beta-TaNO (P21/c), (110) surface, 10.5 Å film | HSE06 hybrid DFT | mean NN distance: 1.982 Å | slab thickness between the outermost nuclei: 9.166 Å | minimum interatomic distance: 1.880 Å
Y₆Bi₃TeSe₂(010) slab (C2/m, monoclinic), 6.4 Å film | r2SCAN meta-GGA | mean NN distance: 2.983 Å | slab thickness between the outermost nuclei: 4.972 Å | minimum interatomic distance: 2.931 Å
InAl₂NP₂(100) slab (I4̄m2, tetragonal), 7.5 Å film | HSE06 hybrid DFT | mean NN distance: 2.143 Å | slab thickness between the outermost nuclei: 6.329 Å | minimum interatomic distance: 1.858 Å
Ir₂CoNi(100) slab (I4̄m2, tetragonal), 3.6 Å film | GGA-PBEsol | mean NN distance: 2.447 Å | slab thickness between the outermost nuclei: 1.905 Å | minimum interatomic distance: 2.439 Å